Computed values

HSE06 gives the Ta-Nb-Mo compound TaNbMo8 (space group #65) a volume of 15.9 Å³/atom.
r2SCAN predicts that HfNi2As2 (hafnium nickel arsenide) (space group #164) has a ΔH_f of -0.63 eV atom⁻¹.
r2SCAN gives KNaS (potassium sodium sulfide) (space group #62) (in the KCuS lattice) an average nearest-neighbor distance of 2.695 angstrom and an average nearest-neighbor distance at the 2-coordinate Na site of 2.538 angstrom.
HSE06 predicts that SnSTe (space group #12) ((100) plane strained biaxially by +1.6%) has an electronic density of states near the Fermi level (within about 0.2 eV) of 0.098 states/eV per atom.
HSE06 predicts that Cs2KCoH6 (cesium potassium cobalt hydride) (space group #225) has a K_0 of 23 GPa.
PBEsol gives Ga2BP3 (space group #44) a K_0 of 104 GPa.
PBEsol+DMFT gives MgCdVO4 (space group Cm) a calculated VBM–CBM gap of 0.79 eV.
PET-MAD-S 1.6 (machine-learned potential) predicts that MgZnSeS (space group #1) ((001) plane strained biaxially by +2.4%) has a strain energy of 7.163 meV atom⁻¹ and an average in-plane stress (σ_xx + σ_yy)/2 (tensile > 0) of 2.165 GPa.
r2SCAN gives La2GaNiO6 (lanthanum gallium nickel oxide) (space group #148) a volume of 11.5 Å³/atom.
MACE-MPA-0 (machine-learned potential) predicts that the Mg-Hf-Ti compound MgHf2Ti (space group #123) has a ΔH_f of 0.03 eV atom⁻¹.
PET-OMat-S (machine-learned potential) gives LaTi2Si4 (lanthanum titanium silicide) (space group #139) a lowest zone-centre optic mode frequency (negative when imaginary) of 45.18 cm⁻¹.
RPA@PBEsol predicts that Co2GaGe (cobalt gallium germanide) (space group #225) (remark: doubtful: it includes the strain energy of another functional's geometry) has a ΔH_f of -0.08 eV atom⁻¹.